orthorhombic BaPdZn2 (Cmcm, no. 63), (001) face, 11.3 Å thick film; r2SCAN; surface energy per unit area: 0.74 J m⁻²
tetragonal Mo2RuV3 (P4/mmm, no. 123), (110) face, 4.3 Å thick film; r2SCAN; surface energy per unit area: 2.91 J m⁻²
monoclinic C2Hf2Ti (C2/m, no. 12), (001) face, 11.7 Å thick film; HSE06 (remark: doubtful: it includes the strain energy of another functional's geometry); surface energy per unit area: 2.19 J m⁻²
tetragonal RhTa (P4/mmm, no. 123), (101) face, 18.2 Å thick film; PET-OMAD-S (machine-learned potential) (remark: doubtful: this method may have relaxed the cell to another structure than the given one); surface energy per unit area: 2.34 J m⁻²
CaZn2GaAl (Imm2), (100) surface, 12.2 Å film; vdW-DF-cx (remark: doubtful: it includes the strain energy of another functional's geometry); surface energy per unit area: 1.38 J m⁻²
tetragonal Cu2Ge (P4/nmm, no. 129), (100) face, 9.2 Å thick film; LDA (remark: doubtful: it includes the strain energy of another functional's geometry); surface energy per unit area: 1.42 J m⁻²
tetragonal AgAsCaO4 (I-4, no. 82), (100) face, 11.1 Å thick film; r2SCAN (remark: doubtful: it includes the strain energy of another functional's geometry); surface energy per unit area: 0.51 J m⁻²
rhombohedral Co3Fe2 (R-3m, no. 166), (0001) face, 10.1 Å thick film; PET-OMat-S (machine-learned potential) (remark: not the ground state); surface energy per unit area: 2.35 J m⁻²
monoclinic ordered Ga0.5Al0.5P0.25Sb0.75 (Cm, no. 8), (010) face, 10.5 Å thick film; r2SCAN; surface energy per unit area: 0.61 J m⁻²
tetragonal CoGe2RuY (I-4m2, no. 119), (100) face, 10.1 Å thick film; rev-vdW-DF2 (remark: doubtful: it includes the strain energy of another functional's geometry); surface energy per unit area: 2.05 J m⁻²
rhombohedral Au2CuZn4 (R-3m, no. 166), (0001) face, 6.8 Å thick film; HSEsol (remark: doubtful: it includes the strain energy of another functional's geometry); surface energy per unit area: 1.02 J m⁻²
tetragonal Al2Ir2La (P4/nmm, no. 129), (100) face, 10.7 Å thick film; r2SCAN+D3(BJ); surface energy per unit area: 1.95 J m⁻²
orthorhombic LaO2 (Amm2, no. 38), (010) face, 7.4 Å thick film; r2SCAN+D4 (remark: doubtful: it includes the strain energy of another functional's geometry); surface energy per unit area: 1.32 J m⁻²
hexagonal Al3CuTi2 (P63/mmc, no. 194), (10-10) face, 8.9 Å thick film; PET-OMat-S (machine-learned potential); surface energy per unit area: 1.61 J m⁻²
rhombohedral Bi8Pd3Pt (R-3, no. 148), (0001) face, 3.9 Å thick film; HISS (remark: doubtful: it includes the strain energy of another functional's geometry); surface energy per unit area: 0.31 J m⁻²
monoclinic NO5Sc5 (C2/m, no. 12), (100) face, 14.0 Å thick film; PBEsol; surface energy per unit area: 2.57 J m⁻²
tetragonal AlY8 (I4/mmm, no. 139), (110) face, 14.8 Å thick film; AM05 (remark: doubtful: it includes the strain energy of another functional's geometry); surface energy per unit area: 1.16 J m⁻²
cubic PPdSr (P213, no. 198), (001) face, 12.7 Å thick film; r2SCAN+SOC (remark: doubtful: it includes the strain energy of another functional's geometry); surface energy per unit area: 1.00 J m⁻²
tetragonal FeNiPt2 (I-4m2, no. 119), (100) face, 3.7 Å thick film; r2SCAN; surface energy per unit area: 2.18 J m⁻²
rhombohedral Au12In6Pd (R-3, no. 148), (0001) face, 8.0 Å thick film; optB86b-vdW (remark: doubtful: it includes the strain energy of another functional's geometry); surface energy per unit area: 0.73 J m⁻²
monoclinic AsMoP (C2/m, no. 12), (110) face, 11.8 Å thick film; LDA (remark: doubtful: it includes the strain energy of another functional's geometry); surface energy per unit area: 1.66 J m⁻²
AgAl5 (P-3m1), (10-10) surface, 7.4 Å film; EAM (force field); surface energy per unit area: 1.04 J m⁻²
tetragonal Cd5OS4 (I-4m2, no. 119), (100) face, 8.1 Å thick film; LDA (remark: doubtful: it includes the strain energy of another functional's geometry); surface energy per unit area: 0.55 J m⁻²
tetragonal Ga2PdSrZn (I-4m2, no. 119), (100) face, 6.6 Å thick film; PBEsol; surface energy per unit area: 0.97 J m⁻²